Calculated properties

Q: What does r2SCAN+rVV10 give for a surface Ti atom (bonded to 7 Si, and to N of the adsorbate; level with the adsorbate-free surface's top heavy atom) beside intact adsorbed aniline on bare TiSi2 (001) substrate (C54 phase) (at a coverage of 0.64/nm²) (remark: the thin slab distorts; the surface is metastable, as it has a lower form; a bond of the surface opens)?
A: The shortest bond length Ti-Si is 2.54 Å, the longest bond length Ti-Si is 2.90 Å and the bond length Ti-N (to the adsorbate) is 2.30 Å.